Computed values

gas-phase reaction B(iPr)Cl2 → BHCl2 + propene by transition-state theory on ωB97M(2)//PBE0-D3(BJ) (remark: not checked against measurements) -> decadic logarithm of k∞ in s⁻¹ at a temperature of 200 °C -7.1, decadic logarithm of k∞ in s⁻¹ at a temperature of 300 °C -3.7, decadic logarithm of k∞ in s⁻¹ at a temperature of 400 °C -1.2
gas-phase reaction BMe2Et → BHMe2 + C2H4 by transition-state theory on PBE0-D3(BJ)//ωB97M-V (remark: not checked against measurements; the saddle lies below the separated products) -> decadic logarithm of k∞ in s⁻¹ at a temperature of 200 °C -4.1, decadic logarithm of k∞ in s⁻¹ at a temperature of 300 °C -1.2, decadic logarithm of k∞ in s⁻¹ at a temperature of 400 °C 0.8